First-principles data

We ran DFT (r2SCAN) on an O atom (bonded to 1 Ga and 2 Zn; to 2 Ga and 1 Zn without the defect; 3.73 Å from the defect) at an O vacancy (charge +2; the missing O was bonded to 2 In, 1 Ga and 1 Zn; nearest metals Ga at 2.2 Å, In at 2.3 Å, In at 2.6 Å, Zn at 3.7 Å and Zn at 3.7 Å) in low-density a-InGaZnO4 model with ρ = 5.53 g·cm⁻³ (remark: not checked against measurements; a learned potential made the glass; includes a lasting rearrangement of the glass; without the cell's charged background, about 0.2 eV higher per unit of positive charge; with the core hole its sign may differ) and found that its initial-state O 1s binding-energy shift (relative to its element's mean in the defect-free film) is -0.38 eV and its initial-state O 1s binding-energy shift (relative to the same atom without the defect) is 0.40 eV.